DFT results

DFT (r2SCAN) gives TlOsO3 (P1) a net spin moment of 0.0 μB per atom. r2SCAN+D4 predicts that AsBi2S2 (C2/m) has a net spin moment of 0.0 μB per atom. DFT (r2SCAN) gives Be19N10O2Si (P63/mmc) a net spin moment of 0.0 μB per atom. DFT (r2SCAN) predicts that LaO5ScSr2 (C2) has a net spin moment of 0.0 μB per atom. DFT (r2SCAN) predicts that HBO2 (P212121) has a net spin moment of 0.0 μB per atom. DFT (r2SCAN) predicts that chalcopyrite AgGaSe2 (I-42d) has a net spin moment of 0.0 μB per atom. DFT (r2SCAN) gives cubic PZr a net spin moment of 0.0 μB per atom. r2SCAN+rVV10 gives PdCu2Sb2 (P1) a net spin moment of 0.0 μB per atom. DFT (r2SCAN) predicts that ScTa3N6 (P6322) has a net spin moment of 0.0 μB per atom. hybrid DFT (HSE06) predicts that trirutile-type Al2O6Te has a net spin moment of 0.0 μB per atom. DFT (r2SCAN) gives O2TiZr (P-6) a net spin moment of 0.0 μB per atom. r2SCAN+rVV10 gives AlAs3In2 (Cmc21) a net spin moment of 0.0 μB per atom. DFT (r2SCAN) gives Mg2NBr (R-3m) a net spin moment of 0.0 μB per atom. r2SCAN+rVV10 gives NO4Zr (P21/m) a net spin moment of 0.0 μB per atom. DFT (r2SCAN) gives LaSc3O6 (Pc) a net spin moment of 0.0 μB per atom. DFT (r2SCAN) gives Mo2O5Si (P63/mmc) a net spin moment of 0.0 μB per atom. r2SCAN+U+rVV10 gives CF7Ti (P2) a net spin moment of 0.0 μB per atom. r2SCAN+U gives Cu3Na3O4 (P-1) a net spin moment of 0.0 μB per atom. r2SCAN+U predicts that F10Mn3 (Cmmm) (remark: the magnetic order is undecided) has a net spin moment of 0.8 μB per atom. r2SCAN+rVV10 predicts that Cu2F2O4Se (Ccce) has a net spin moment of 0.0 μB per atom. r2SCAN+U predicts that AlMnNaO3 (R3m) has a net spin moment of 0.0 μB per atom. hybrid DFT (HSE06) gives CrRb2Se2 (Immm) a net spin moment of 0.0 μB per atom. r2SCAN+rVV10 gives PdSb3V3 (C2/m) a net spin moment of 0.3 μB per atom. r2SCAN+U predicts that K2Co(SeO4)2·2H2O (P-1) has a net spin moment of 0.0 μB per atom.